Calculated properties

r2SCAN meta-GGA run on Ag in Fm-3m, neutral C at an interstitial site (C(i)), 27-atom supercell, elemental reference states (remark: doubtful) finished: formation energy = 4.17 eV
SevenNet-l3i5 (machine-learned potential) run on Y2TaNbO8 in C2, neutral missing Y atom (v(Y)) (site 1 of 2), 24-atom supercell, elemental reference states finished: formation energy = 13.91 eV
r2SCAN meta-GGA run on Ti3MoN2 in Imm2, neutral Mo-on-Ti antisite (site 3 of 3), under -3% of biaxial strain in the (001) plane ({001} on the underlying tetragonal axes), 30-atom cell, from the pure elements finished: formation energy = 1.85 eV
DFT-LDA run on GeBi2Te4 in R-3m, neutral Bi-on-Te antisite (3-fold site), 28-atom cell, from the pure elements (remark: doubtful: it includes the strain energy of another functional's geometry) finished: formation energy = 0.70 eV
PET-OMat-S (machine-learned potential) run on MgCuP in Pnma, neutral Cu-on-P antisite (Cu(P)), 24-atom supercell, elemental reference states finished: formation energy = 1.82 eV
PBE+D3(BJ) run on WMoS4 in P-6m2, neutral W self-interstitial (W(i)), 24-atom supercell, elemental reference states finished: formation energy = 2.54 eV
DFT (PBE) run on GaAl2As2Sb in P3m1, neutral Sb-on-Ga antisite (Sb(Ga)), 24-atom supercell, elemental reference states (remark: doubtful: it includes the strain energy of another functional's geometry) finished: formation energy = 2.11 eV
DFT-LDA run on Ni3Si in Pm-3m, neutral Ni vacancy, 32-atom cell, Si-rich (remark: doubtful: it includes the strain energy of another functional's geometry) finished: formation energy = 1.42 eV
PET-OMat-S+D3(BJ) (machine-learned potential) run on WMoSSe3 in P3m1, neutral S-on-W antisite, 24-atom cell, from the pure elements finished: formation energy = 4.09 eV
DFT (PBE) run on rock-salt PbSe in Fm-3m, neutral Se-on-Pb antisite (Se(Pb)), in the lead-rich limit, using a cell of 32 atoms (remark: doubtful) finished: formation energy = 3.83 eV
MACE-MPA-0 (machine-learned potential) run on 3C-SiC in F-43m, neutral Si vacancy, 54-atom cell, C-rich finished: formation energy = 5.56 eV
DFT (PBEsol) run on Na6Cl5Br in C2/m, neutral missing Cl atom (v(Cl)) (site 1 of 3), 36-atom supercell, elemental reference states finished: formation energy = 4.46 eV
PBE+D3 run on In2GaAlO6 in R3, neutral Ga-on-In antisite (site 1 of 2), 40-atom cell, from the pure elements (remark: doubtful: it includes the strain energy of another functional's geometry) finished: formation energy = -0.35 eV
DFT (PBEsol) run on Ga2AlPAs2 in Imm2, neutral P-on-As antisite (P(As)), 30-atom supercell, elemental reference states finished: formation energy = -0.18 eV
PET-OMat-S (machine-learned potential) run on Cd2TeSe in P-4m2, neutral Cd vacancy, 32-atom cell, from the pure elements finished: formation energy = 2.53 eV
DFT (PBE) run on Hf3GeO8 in P-43m, neutral F at an interstitial site (F(i)), 24-atom supercell, elemental reference states finished: formation energy = 0.93 eV
DFT (PBE) run on rock-salt CdS in Fm-3m, neutral S self-interstitial (S(i)), in the sulfur-rich limit, using a cell of 32 atoms (remark: doubtful: it includes the strain energy of another functional's geometry) finished: formation energy = 1.66 eV
optB86b-vdW run on Pb5S4Se in C2/m, neutral missing S atom (v(S)) (site 2 of 2), 30-atom supercell, elemental reference states (remark: doubtful: it includes the strain energy of another functional's geometry) finished: formation energy = 2.27 eV
PET-OMat-S (machine-learned potential) run on Cd3S2Se in P3m1, neutral S self-interstitial (S(i)), 36-atom supercell, elemental reference states finished: formation energy = 1.39 eV
r2SCAN meta-GGA run on TiCrCN in R3m, neutral missing C atom (v(C)), 28-atom supercell, elemental reference states (remark: not the ground state; doubtful: it includes the strain energy of another functional's geometry) finished: formation energy = 0.91 eV
r2SCAN meta-GGA run on Ga3AlGeO8 in Cm, neutral H at an interstitial site (H(i)), 26-atom supercell, elemental reference states (remark: doubtful: it includes the strain energy of another functional's geometry) finished: formation energy = 2.01 eV
MACE-MPA-0 (machine-learned potential) run on NbMoSSe3 in P3m1, neutral Nb vacancy, 24-atom cell, from the pure elements (remark: doubtful: it includes the strain energy of another functional's geometry) finished: formation energy = 4.07 eV
DFT (PBE) run on WMoSi4 in P4/mmm, neutral missing Mo atom (v(Mo)), 24-atom supercell, elemental reference states finished: formation energy = 3.92 eV
PET-OMat-S (machine-learned potential) run on SnSiO4 in P-421m, neutral Si vacancy, 24-atom cell, from the pure elements finished: formation energy = 12.86 eV
DFT (PBE) run on RuRhAl2 in Pm, neutral Ru vacancy (site 1 of 3), 24-atom cell, from the pure elements finished: formation energy = 1.32 eV
revPBE run on Sn3Ge3N8 in R-3m, neutral missing Ge atom (v(Ge)) (6-fold site), 28-atom supercell, elemental reference states (remark: doubtful: it includes the strain energy of another functional's geometry) finished: formation energy = 6.10 eV
DFT (PBEsol) run on In2GaAlO4 in P-3m1, neutral Ga vacancy, 32-atom cell, from the pure elements (remark: doubtful) finished: formation energy = 8.05 eV
DFT (PBE) run on K3Ta2NbO9 in P-3m1, neutral Ta vacancy, 30-atom cell, from the pure elements finished: formation energy = 16.91 eV
PET-MAD-S 1.6 (machine-learned potential) run on GeSb2Te4 in R3m, neutral missing Ge atom (v(Ge)), 28-atom supercell, elemental reference states (remark: doubtful: it includes the strain energy of another functional's geometry) finished: formation energy = 0.78 eV
DFT (PBE) run on ZrGeO4 in Cmmm, neutral missing Ge atom (v(Ge)), 24-atom supercell, elemental reference states (remark: doubtful: it includes the strain energy of another functional's geometry) finished: formation energy = 9.17 eV
AM05 run on Pb2ZrTiO6 in Pm, neutral missing O atom (v(O)) (next to 2 Zr), 30-atom supercell, elemental reference states finished: formation energy = 5.16 eV
DFT (PBE) run on HfSn3O8 in P2/m, neutral Li at an interstitial site (Li(i)), 24-atom supercell, elemental reference states finished: formation energy = -0.98 eV